Task: estimate the LAK on r2SCAN geometries result for an O atom (bonded to 3 In and 1 Zn; to 3 In and 2 Zn without the defect; 3.16 Å from the defect) at an O vacancy (charge 0; the missing O was bonded to 2 In and 2 Zn; nearest metals In at 1.4 Å, Zn at 2.0 Å, Zn at 2.0 Å, Zn at 3.3 Å and Ga at 3.3 Å) in non-crystalline InGaZnO4 formed by cooling at 270 kelvin per picosecond (remark: such values missed their lab check; a learned potential made the glass; the structure isn't a minimum in HSE06; includes a lasting rearrangement of the glass).
Answer: ¹⁷O quadrupolar coupling constant C_Q -1.67 MHz